Simulation summary

1. unsupported 8-cation-layer ZrO2 (-101) slab cleaved from the monoclinic P21/c phase, HF adsorbed on both faces, 3 per 35 Å² on each: r2SCAN on r2SCAN+rVV10 geometries (remark: not checked against measurements; sensitive to the arrangement of H) magnitude of the vacuum-level offset between the two faces 0.00 eV
2. vacuum-separated Hf0.5Zr0.5O2 (110) slab containing 6 cation planes and constructed from the tetragonal structure (space group P42/nmc), indexing cell: 3.6 × 3.6 × 5.2 Å, cation order: alternating Hf/Zr planes, NH3 coverage: 1 per 26 Å² cell on each face: r2SCAN on r2SCAN+rVV10 geometries (remark: not checked against measurements; it may have no barrier to the lower form; sensitive to the arrangement of H; only metastable) magnitude of the vacuum-level offset between the two faces 0.00 eV
3. a free-standing (100) film of 6 cation layers cut from monoclinic (P21/c) HfO2, with 1 HCl taken up on each face per 27 Å² cell: HSE06 on r2SCAN+rVV10 geometries (remark: not checked against measurements; sensitive to the arrangement of H) magnitude of the vacuum-level offset between the two faces 0.01 eV, ionisation energy minus that of the adsorbate-free film (taken from the bulk valence band edge, mean of both sides) 0.82 eV